First-principles data

1. magnesium germanium nitride (MgGeN2) (No. 160), +1% biaxial strain in the (0001) plane: DFT-PBE (remark: without LO-TO splitting) highest phonon wavenumber at q = 0 (without LO–TO splitting) 787 cm^-1
2. GaAlY2O6 (No. 146): MACE-MPA-0 (machine-learned potential) formation energy per atom -2.98 eV per atom
3. GaIn2P2As (No. 44): DFT-PBEsol (remark: without LO-TO splitting) highest phonon wavenumber at q = 0 (without LO–TO splitting) 352 cm^-1
4. Ti2SnO6 (C2): rSCAN computed lowest direct band-gap energy E_dir 4.198 eV
5. ScInN2 (P3m1): DFT (r2SCAN) conduction-band effective mass 0.22 m_e
6. CdI2-type tin diselenide, +1.8% shear strain between [1-100] and [0001]: DFT (LDA) (remark: doubtful) conduction-band effective mass 0.29 m_e [experimental value: SnSe2 (P-3m1): electron mass 0.4 m_e (single crystal, effective mass, n-type, uncertainty 0.2)]
7. ZnCuCl4 (No. 115), -2.25% biaxial strain in the (001) plane: PBE+D3(BJ) cell volume per atom 23.0 Å³/atom
8. Hf3Cr3C4 (P3m1): DFT (LDA) (remark: doubtful) magnetic moment per atom 0.19 μ_B/atom